Calculated properties

high-pressure Ama2 lithium tetrahydridoborate
functional: r2SCAN meta-GGA
magnetic moment: 0.0 μB per atom

MgNi2F6 in P-31m
functional: r2SCAN+U
remark: the magnetic order is undecided
magnetic moment: 0.0 μB per atom

n = 3 Ruddlesden–Popper Sr4Ti3O10
functional: r2SCAN meta-GGA
magnetic moment: 0.0 μB per atom

Y3SiTe2 in Immm
functional: r2SCAN+rVV10
magnetic moment: 0.0 μB per atom

Au3 P1 Se4 in Pmn21
functional: r2SCAN meta-GGA
magnetic moment: 0.0 μB per atom

vanadium manganese iron silicide VMnFe4Si2 in R-3m
functional: r2SCAN meta-GGA
magnetic moment: 0.5 μB per atom

CaPtGe in Pnma
functional: r2SCAN meta-GGA
magnetic moment: 0.0 μB per atom

As1 Te3 Zr3 in P63/m
functional: r2SCAN meta-GGA
magnetic moment: 0.0 μB per atom